- F-decorated O vacancy near the interface of amorphous SiO2 on amorphous InGaZnO4, 0.8 Å deep in a-InGaZnO4, measured from interface 1: HSE06 (remark: one site in one model) net spin magnetic moment in charge state +1 0.00 μ_B, F–Si bond length, the shortest bond of the F atom, in charge state +1 1.626 Å, partial charge of the fluorine atom from intrinsic atomic orbitals, charge state +1 -0.52 e
- C dangling bond (backed by three Si) with added SH near the interface of SiO2 on the polar faces of 4H-SiC, in the 4H-SiC, 0.9 Å away from interface 2 with SiO2, C face (000-1): HSE06 (remark: one site in one model) net spin magnetic moment in charge state +2 0.00 μ_B
- near-interface Si vacancy at SiO2 on Si(001) (model 3), site bonded to 2 O + 2 Si, 0.6 Å into Si from interface 2: HSE06 (remark: one site in one model) net spin magnetic moment in charge state -1 1 μ_B, shortest O–Si separation across the vacancy, charge state -1 1.64 Å, highest Hirshfeld atomic spin density, on Si, q = -1 0.56 μ_B